Calculated properties

| Crystal | Symmetry | Case | Functional | Remark | Result | expt. |
|---|---|---|---|---|---|---|
| EuGeBr | P-3m1 | - | r²SCAN+rVV10 | - | sliding energy barrier 1.19 meV Å⁻² | - |
| ZrAsTe | P4/nmm | - | r²SCAN+rVV10 | - | ρ 7.29 g/cm³; formation energy with respect to competing phases 52 meV per atom; cohesive energy 4.83 eV atom⁻¹; N(EF) 0.33 per eV per atom | - |
| RbBi4Cu3W8O32 | P-1 | - | DFT (r2SCAN) | - | theoretical band gap in the presence of spin-orbit coupling 0.80 eV | - |
| ZnBe2Te3 | Cc, no. 9 | - | r²SCAN+rVV10 | - | static relative permittivity εr screening a point charge 9.0 | - |
| zinc-blende CdSe | - | - | hybrid DFT (HSE06) | - | theoretical direct band gap 1.49 eV; theoretical band gap in the presence of spin-orbit coupling 1.35 eV | band gap 1.7 eV (sphalerite, 300 K, direct) |
| Hg2InBi5 | Cm | (130) surface | r²SCAN+rVV10 | perhaps lowered by a distortion | E_surf 0.46 J/m^2 | - |
| ScGaO3 | C2/m, no. 12 | - | a search for surface states (r²SCAN) | - | theoretical energy range of the band gap covered by surface states 0.02 eV; theoretical energy by which filled surface states extend into the bandgap 0.00 eV; theoretical extent of unoccupied surface states into the band gap 0.02 eV | - |
| MgCN2 | R-3m, no. 166 | - | evGW0 from r²SCAN | - | smallest direct gap from eigenvalue self-consistent GW0 7.40 eV | - |
| TiBe2 | P6/mmm, no. 191 | (10-11) slab | r²SCAN+rVV10 | - | workfunction 4.38 eV | - |
| MnCoB3 | Cmcm, no. 63 | (010) slab | DFT (r2SCAN) | - | adsorption energy of intact H2 (r²SCAN) -0.24 eV | - |
| CaNbO3 | Pnma | interstitial Ni | DFT (r2SCAN) | - | single-atom nickel binding energy in the host -2.60 eV; relaxation volume of one Ni interstitial 7.4 Å³; change in total magnetic moment of the cell on adding one Ni atom 0.71 μB | - |
| ThNi2In | Pmma | (010) surface | DFT (r2SCAN) | - | adsorption energy of intact H2O (r²SCAN) -0.90 eV | - |